Within r²SCAN, orthorhombic TaVAl intermetallic in Amm2 is found to have a worst-axis ρ0λ of 71.5 ×10⁻¹⁶ Ω m².
Within r²SCAN, monoclinic YCoZn intermetallic in C2/m is found to have a worst-axis ρ0λ of 23.7 ×10⁻¹⁶ Ω m² and a degree of spin polarization of the current of 54 %.